Q: What does DFT-HSE06 give for zinc-blende LiF (F-43m)?
A: The calculated Eg is 10.03 eV.
When LiF (rock salt, Fm-3m) is measured, the band gap is 13.7 eV (mostly low-temperature values).

Task: estimate the r²SCAN+D3(BJ) result for Ti2Zn (No. 194) (lattice fixed to that of Ti2Al).
Answer: degree of spin polarisation around EF 7.82 % and largest local magnetic moment (spin contribution) 1.131 μB